| Compound | System | Theory | Remark | Result |
|---|---|---|---|---|
| OH-terminated α-cristobalite SiO₂(101) bearing 4.9 single Si–OH groups per square nanometer | Si atom (in C5H13OSi; bonded to O and 2 C, and to O of the surface) of the adsorbed product of the step O-SiMe2(NMe2)* + iPrOH → O-SiMe2(OiPr)* + HNMe2 (earlier: SiMe2(NMe2)2 binds at O-H and loses NMe2 as HNMe2), adsorbate coverage of 0.61 per nm² | r2SCAN ΔSCF on r2SCAN+rVV10 geometries | not checked against measurements; the product may have lower forms | Si 2p3/2 core-electron binding energy shift (ΔCEBE) relative to Si attached to 2 N and 2 C in gaseous (Me2N)2SiMe2 1.62 eV; initial-state part of the Si 2p3/2 shift (relative to Si bonded to 2 N and 2 C in gaseous SiMe2(NMe2)2) 1.92 eV; final-state (screening) part of the Si 2p3/2 shift (relative to Si bonded to 2 N and 2 C in gaseous SiMe2(NMe2)2) -0.30 eV |
| a-HfO₂ functionalized with OH at 6.7 groups/nm² | Si atom (in C3H7Cl2Si; bonded to C and 2 Cl, and to O of the surface) of reacted Si(nPr)Cl3 (split into C3H7Cl2Si (on O) and Cl (on Hf)), adsorbate coverage of 0.84 per nm² | HSE06 ΔSCF on r2SCAN+rVV10 geometries | not checked against measurements; one small patch, and a learned potential made the glass; other products may be lower | core-level Si 2p3/2 binding-energy shift (relative to Si bonded to C and 3 Cl in gaseous Si(nPr)Cl3) -1.85 eV |
| β-Si3N4(0001) with 6.0 NH2 and 6.0 NH per nm² | Si atom (in H7HfIN3Si; bonded to 2 H, N and I) of the adsorbed product of the step Hf-N-H* + SiH2I2 → Hf-N-SiH2I* + HI (earlier: HfCl4 binds at N-H and loses Cl as HCl, then NH3 replaces the grafted group's Cl with NH2, releasing HCl (three times)), coverage 0.67 per nm² | r2SCAN ΔSCF on r2SCAN+rVV10 geometries | not checked against measurements; the product may have lower forms | Si 2p3/2 BE shift relative to gas-phase SiH₂I₂ (Si bonded to 2 H and 2 I) -3.05 eV; Si 2p3/2 core-level shift excluding final-state screening (vs. Si coordinated to 2 H and 2 I in SiH₂I₂ gas) -2.35 eV; final-state contribution to the Si 2p3/2 core-level shift relative to Si bonded to 2 H and 2 I in gas-phase SiH₂I₂ -0.70 eV |
| bare Rh(111) slab | Si atom (in C2H6NSi; bonded to N, and to 3 Rh of the surface) of reacted SiH3(NMe2) (split into C2H6NSi (on Rh) and 3 × H (on Rh)), adsorbate coverage of 1.01 per nm² | r2SCAN ΔSCF on r2SCAN+rVV10 geometries | not checked against measurements; other products may be lower | core-level Si 2p3/2 binding-energy shift (relative to Si bonded to 3 H and N in gaseous SiH3(NMe2), after adding the adsorbate-free surface's work function) -2.23 eV; initial-state part of the Si 2p3/2 shift (relative to Si bonded to 3 H and N in gaseous SiH3(NMe2), after adding the adsorbate-free surface's work function) 1.32 eV; final-state (screening) part of the Si 2p3/2 shift (relative to Si bonded to 3 H and N in gaseous SiH3(NMe2), after adding the adsorbate-free surface's work function) -3.55 eV |
| hydroxylated α-Al₂O₃(0001) termination with 15.3 μ-OH/nm² | Si atom (in ClHSi; bonded to H and Cl, and to 2 O of the surface) of the adsorbed product of the step O-H* + O-SiHCl2* → (O)2SiHCl* + HCl (earlier: SiHCl3 binds at O-H and loses Cl as HCl), adsorbate coverage of 0.73 per nm² | PBEsol ΔSCF on r2SCAN+rVV10 geometries | not checked against measurements; the product may have lower forms | Si 2p3/2 binding energy shift vs. gaseous SiHCl₃ (reference Si bonded to H and 3 Cl) -3.48 eV |
| bare CoSi₂(111) slab whose topmost trilayer is Si–Co–Si | Si atom (in SiH3; bonded to 3 H, and to Co of the surface) of reacted Si2H6 (split into SiH3 (on Co) and SiH3 (on Co and Si)), adsorbate coverage of 0.91 per nm² | r2SCAN ΔSCF on r2SCAN+rVV10 geometries | not checked against measurements; other products may be lower | Si 2p3/2 core-level shift relative to Si bonded to 3 H and one Si in gas-phase Si₂H₆ after adding the work function of the adsorbate-free surface -2.05 eV; initial-state contribution to the Si 2p3/2 core-level shift relative to Si bonded to 3 H and Si in gas-phase Si₂H₆ (work function of the adsorbate-free surface added) 0.62 eV; core-hole relaxation part of the work-function-corrected ΔE_B(Si 2p3/2) w.r.t. Si attached to 3 H and Si in gas-phase Si₂H₆ (adsorbate-free surface's φ added) -2.67 eV |
| pristine (001) facet of C54-type TiSi₂ | Si atom (in C3H9Si; bonded to 3 C, and to Si of the surface) of reacted SiHMe3 (split into C3H9Si (on Si and Ti) and H (on Si and Ti)), adsorbate coverage of 0.64 per nm² | RPBE ΔSCF on r2SCAN+rVV10 geometries | not checked against measurements; the thin slab distorts; the surface is metastable, as it has a lower form; other products may be lower | core-level Si 2p3/2 binding-energy shift (relative to Si bonded to H and 3 C in gaseous SiHMe3, after adding the adsorbate-free surface's work function) -2.09 eV |
| bare Si(100), with buckled dimers (p(2×2)) | Si atom (in Cl5Si2; bonded to 2 Cl and Si, and to Si of the surface) of reacted Si2Cl6 (split into Cl5Si2 (on Si) and Cl (on Si)), coverage 0.85 per nm² | PBEsol ΔSCF on r2SCAN+rVV10 geometries | not checked against measurements; other products may be lower | chemical shift ΔE_b of the silicon 2p3/2 binding energy relative to silicon bonded to 3 chlorine atoms and to silicon in Si₂Cl₆ vapour -2.45 eV |